crystal  case  method  remark  Ir 4f7/2 binding energy (referenced to the Fermi level, calibrated to one measured line) [eV]  XPS chemical shift of Ir 4f7/2 from the substrate component [eV]  Ir 4f7/2 initial-state shift vs. the substrate line [eV]  final-state relaxation term in BE(Ir 4f7/2) − BE(substrate Ir 4f7/2) [eV]
Ir(111)-(2×2)-O (θ = 1/4, fcc sites)  surface Ir atom (bonded to O and 9 Ir, and to C and Co of the adsorbate; 1.2 Å below the adsorbate-free surface's top heavy atom) beside intact adsorbed Co(CO)3(NO), at a coverage of 0.98/nm²  r2SCAN ΔSCF on r2SCAN+rVV10 geometries  its lab check passed, but had no case like this; partly dissociated, with a bond stretched by over 18%; at best metastable, as a reacted form is lower  60.91  0.11  -0.08  0.19